| Compound | Space group | System | Theory | Remark | Result |
|---|---|---|---|---|---|
| an O vacancy with added H near the interface of monoclinic HfO2(001) on amorphous SiO2 | - | 0.5 Å into the monoclinic HfO2 from interface 2 | HISS | one site in one model; includes a wider rearrangement of the stack; not checked against measurements | binding energy (positive if bound) relative to a free H atom (charge +1 before and after) 3.50 eV; binding energy (positive if bound) relative to a free H atom (Fermi level at mid-gap of monoclinic HfO2) 2.97 eV |
| clean diamond(001)-2×1 | - | neutral Al atom on C's site, 1.01 nm² cell | r²SCAN+rVV10 | a structure isn't fully relaxed; its electronic state is in doubt | Bader charge of the Al atom (in the fourth atomic layer (between the dimer rows)) 2.40 e |
| a-In-Ga-O (cation ratio In:Ga = 1:1) | - | O atom (of a hydroxyl; neighbours In at 2.22 Å (which has 5 O), In at 2.23 Å (5 O), In at 2.23 Å (6 O); H at 1.019 Å; 1.02 Å from the defect) at interstitial H (charge +1; as a hydroxyl; nearest metals Ga at 2.4 Å, In at 2.6 Å, In at 2.6 Å, In at 2.7 Å and In at 2.9 Å), spectrum broadened by 1 eV, photon energies calibrated using the experimental ZnO peak | LAK with a full core hole on r²SCAN geometries | such values missed their lab check; a learned potential made the glass | onset of the O K-edge absorption (where the cross-section reaches 0.25 Mb) 533.03 eV; centroid of the O K-edge absorption (over 528 to 548 eV) 539.63 eV; peak energy of the O K-edge absorption (1st of 4 peaks) 534.0 eV; peak energy of the O K-edge absorption (2nd of 4 peaks) 538.3 eV; peak energy of the O K-edge absorption (3rd of 4 peaks) 540.0 eV; peak energy of the O K-edge absorption (4th of 4 peaks) 546.2 eV |
| ditungsten nitride (W$_{2}$N) | I4$_{1}$/amd | free-standing (101) slab, 0.75 nm thick,, 12-atomic-layer slab, W-terminated on both sides, each cut 0.94 Å above the next N/W layer | PBEsol + non-self-consistent spin-orbit coupling on rescaled r²SCAN geometries | functionals differ widely on its moments | density of states at the Fermi level 0.567 states/(eV atom) |